Simulation summary

crystal	system	method	remark	relative energy of the reversed state (initial state = 0, dopants not redistributed) [meV per formula unit]	Ps along c (ΔP/2) [μC/cm2]
polar orthorhombic (Pca21) Hf0.5Zr0.5O2 with Sr on 6.25% of the cation sites and Ta on 12.5% of the cation sites	stress-free, one quasi-random Hf13Zr13Ta4Sr2O64 cell, uniform polarization reversal with the polar and spacer layers swapping roles	r2SCAN+rVV10	not checked against measurements	5.4	50.3